AuZn(110)/BeO(11-20) Schottky contact by r²SCAN+rVV10 with HSE06 band edges (remark: this method failed a lab check: a barrier's change between two metals on one substrate) => Φ_Bn 5.30 eV, Φ_Bp 4.29 eV
Tm/CdSe(10-10) contact by r²SCAN with HSE06 band edges (remark: this method failed a lab check: a barrier's change between two contacts on one III–V crystal; this method failed a lab check: a barrier's change between two nitrides or other such compounds on Si or Ge; 4f levels left out) => Φ_Bn -0.55 eV, Φ_Bp 1.97 eV
ZrSi/O-terminated diamond(110) contact by r²SCAN with HSE06 band edges (remark: this method failed its lab check) => Φ_Bn 2.40 eV, Φ_Bp 2.90 eV
TaN(10-10) [P-6m2]/LiNbO3(11-20) Schottky contact by r²SCAN+rVV10 with HSE06 band edges (remark: this method failed a lab check: a barrier's change between two metals on one substrate) => Φ_Bn 1.46 eV, Φ_Bp 3.57 eV
LaTe/3C-SiC(100) contact by r²SCAN with HSE06 band edges (remark: this method failed its lab check) => Φ_Bn 0.87 eV, Φ_Bp 1.35 eV
Ti0.8Hf0.2O1.22N0.52 on top of GaN by r²SCAN with hybrid band edges (remark: a learned potential made the glass; this method failed a lab check: barrier for electrons) => conduction band offset (barrier for electrons) 0.192 eV
LaPt5/Ge(111) contact by r²SCAN with HSE06 band edges (remark: this method failed its lab check) => Φ_Bn 0.66 eV, Φ_Bp 0.00 eV
LaRh2(100)/Sr2ZnN2(001) Schottky contact by r²SCAN+rVV10 with HSE06 band edges (remark: this method failed a lab check: a barrier's change between two metals on one substrate) => Φ_Bn 0.46 eV, Φ_Bp 1.16 eV
Al(001)/ZrO2(210) (polar orthorhombic hafnia structure) stack by r²SCAN+rVV10 with HSE06 band edges => Φ_Bn 1.60 eV; vs observed: Al on ZrO2: Schottky barrier for electrons 2.7 eV (ALD film on (100) Si, internal photoemission)
Co(0001)/Ca-terminated CaTiO3(010) (orthorhombic perovskite structure) stack by r²SCAN+rVV10 with HSE06 band edges => Φ_Bn 0.96 eV
I4/mcm W2B(001) on P-31m PbSb2O6(10-12) by r²SCAN+rVV10 with HSE06 band edges (remark: this method failed a lab check: a barrier's change between two metals on one substrate) => Φ_Bn 0.32 eV, Φ_Bp 2.89 eV
TaGe2(10-10)/AlGaAs2(100) [zincblende (110)] Schottky contact by r²SCAN+rVV10 with HSE06 band edges (remark: this method failed a lab check: a barrier's change between two metals on one substrate) => Φ_Bn 0.83 eV, Φ_Bp 0.92 eV
Rh(001)/CaWO4(001) (scheelite structure) stack by r²SCAN+rVV10 with HSE06 band edges => Φ_Bn 1.93 eV
tetragonal MoO2(001)/Sb2S3(100) Schottky contact by r²SCAN+rVV10 with HSE06 band edges (remark: this method failed a lab check: a barrier's change between two metals on one substrate) => Φ_Bn 0.46 eV, Φ_Bp 1.32 eV
RhGa/GaN(0001) contact by r²SCAN with HSE06 band edges (remark: this method failed its lab check) => Φ_Bn 0.54 eV, Φ_Bp 2.62 eV
Pm-3m Ni3Si(110) on P-3m1 Nd2O2S(0001) by r²SCAN+rVV10 with HSE06 band edges (remark: this method failed a lab check: a barrier's change between two metals on one substrate; 4f levels left out) => Φ_Bn 1.49 eV, Φ_Bp 2.40 eV
Na(110)/BN(0001) (layered boron nitride structure) stack by r²SCAN+rVV10 with HSE06 band edges => Φ_Bn 1.83 eV
LaZn(100)/CuGaO2(01-12) Schottky contact by r²SCAN+rVV10 with HSE06 band edges (remark: this method failed a lab check: a barrier's change between two metals on one substrate) => Φ_Bn 0.55 eV, Φ_Bp 1.89 eV
Pb(100)/single-layer GaS contact by r²SCAN+rVV10 with HSE06 band edges (remark: this method failed a lab check: a barrier's change between two contacts, against spectra) => Φ_Bn 0.454 eV, Φ_Bp 2.82 eV
Gd/InGaP2(110) contact by r²SCAN with HSE06 band edges (remark: this method failed a lab check: a barrier's change between two contacts on one III–V crystal; this method failed a lab check: a barrier's change between two nitrides or other such compounds on Si or Ge; 4f levels left out) => Φ_Bn 0.84 eV, Φ_Bp 0.89 eV
Nb2Se3(10-1)/triclinic HfZrO4(101) [baddeleyite (-101)] Schottky contact by r²SCAN+rVV10 with HSE06 band edges (remark: this method failed a lab check: a barrier's change between two metals on one substrate) => Φ_Bn 2.13 eV, Φ_Bp 3.24 eV
TaN(10-10) [P-6m2]/YF3(010) Schottky contact by r²SCAN+rVV10 with HSE06 band edges (remark: this method failed a lab check: a barrier's change between two metals on one substrate) => Φ_Bn 4.81 eV, Φ_Bp 5.50 eV
CuZn(110)/MgTiO3(10−14) (ilmenite structure) stack by r²SCAN+rVV10 with HSE06 band edges => Φ_Bn 1.00 eV
Pnma Cr3C2(001) on Cmc21 Rb2Se3(010) by r²SCAN+rVV10 with HSE06 band edges (remark: this method failed a lab check: a barrier's change between two metals on one substrate) => Φ_Bn 0.39 eV, Φ_Bp 1.15 eV